DFT results

TiSi3O8 [I-42d] (I212121 order) was studied in RPBE (remark: doubtful: it includes the strain energy of another functional's geometry), where its formation energy equals -2.56 eV/atom. Within DFT (PBEsol), ordered CuBr0.75Cl0.25 [Pm-3m] is found to have a lowest optical phonon at the zone centre (negative if imaginary) of -45.27 cm⁻¹. BeCd2HgTe4 [Pm] was studied in AM05, where its mean electron effective mass equals 0.07 m_e. Within DFT (PBEsol), a two-dimensional crystal of bismuth tellurochloride (-0.8% uniaxial strain along a shortest lattice vector) is found to have a lowest optical phonon at the zone centre (negative if imaginary) of 96.96 cm⁻¹.